Computed values

Compound & Symmetry & System & Functional & Remark & Result \\
\hline
Ba2IrO4 & I41/acd & 193Ir Mössbauer spectrum & r²SCAN & - & quadrupolar splitting for Ir -1.91 mm/s; electric field gradient Vzz at Ir -12.4 ×10²¹ V/m²; asymmetry parameter η of the Ir EFG tensor 0.00 \\
LiAlO2(100) with a Nb(110) overlayer & - & - & r²SCAN+rVV10 with HSE06 band edges & - & electron Schottky barrier 2.14 eV \\
LaNi2Pt3 & P6/mmm & - & r²SCAN & - & Néel transition temperature 79 K; magnetic transition temperature (MFA) 91 K; energy span of the magnon dispersion 119 meV \\
Ba6IrAg3 & P21/c & - & r²SCAN & - & electric field gradient Vzz at Ir -2.17 ×10²¹ V/m²; asymmetry parameter η of the Ir EFG tensor 0.64; magnitude of the Ir quadrupole coupling constant 42.9 MHz; frequency of the uppermost Ir NQR line 22.8 MHz \\
Mg2MnGa3 & Cmcm & - & r²SCAN with spin–orbit coupling & - & orbital magnetic moment of manganese with spins along the b axis 0.014 μ_B; orbital moment of Mn for a-axis magnetisation 0.016 μ_B \\
HgCd3Te4 & P-4m2 & Mn substituting for Cd, site 2f at 0.5 0.5 0.25, in the growth that favours it most & r²SCAN+rVV10 with HSE06 band edges & - & formation energy at the VBM for charge state +2 0.63 eV; formation energy at the VBM for charge state 0 0.04 eV \\
PdPtAuAl & P4mm & 197Au Mössbauer spectrum & r²SCAN & - & quadrupolar splitting for Au 0.09 mm/s; electric field gradient Vzz at Au 0.87 ×10²¹ V/m²; asymmetry parameter η of the Au EFG tensor 0.00 \\
SrAg2SiSe3S & P1 & - & r²SCAN+rVV10 & - & Ag root mean square displacement (1D RMSD) at 298 K 0.167 Å; Sr root mean square displacement (1D RMSD) at 298 K 0.134 Å; Si root mean square displacement (1D RMSD) at 298 K 0.101 Å; Se root mean square displacement (1D RMSD) at 298 K 0.116 Å; S root mean square displacement (1D RMSD) at 298 K 0.121 Å \\
amorphous Al25Hf12.5O62.5 & - & Cu substituting for Al, mean over sites, Fermi level at the valence band's top, against fcc Cu and fcc Al & r²SCAN & the same calculation in HSE06 failed its lab check; a learned potential made the glass & formation energy in charge state +1 7.11 eV; formation energy in charge state 0 7.25 eV; formation energy in charge state -1 8.28 eV; formation energy in charge state -2 11.28 eV \\
AgCu3V4O12 & Im-3 & - & r²SCAN & - & energy span of the magnon dispersion 497 meV \\
AgZn2AlSe4 & I-42m & Zn vacancy & HSE & further charges may be stable & trap level Et − Ev (2+/0) 0.20 eV; trap depth Ec − Et (2+/0) 2.01 eV \\
La3IrGa3Si2 & P-62m & - & r²SCAN & - & electric field gradient Vzz at Ir 3.79 ×10²¹ V/m²; asymmetry parameter η of the Ir EFG tensor 0.00 \\
Ni9RuGa2 & P4/mmm & - & r²SCAN with spin–orbit coupling & - & Ru orbital moment for magnetization along the c axis 0.057 μ_B; orbital moment of Ru for a-axis magnetisation 0.053 μ_B \\
wurtz-stannite Ag2CdSnS4 & - & - & GW (G₀W₀@r²SCAN) & - & theoretical direct gap Eg^dir 1.63 eV; bandgap calculated with spin–orbit coupling (SOC) 1.62 eV; theoretical minimum direct band gap with spin-orbit coupling 1.62 eV \\
TiTa14Cr & Cmmm & - & r²SCAN with spin–orbit coupling & - & orbital moment of Ti for a-axis magnetisation -0.099 μ_B; orbital magnetic moment of titanium with spins along the b axis -0.090 μ_B \\
MgPtAl2 & Cmcm & - & r²SCAN & - & electric field gradient Vzz at Pt 11.4 ×10²¹ V/m²; asymmetry parameter η of the Pt EFG tensor 0.16 \\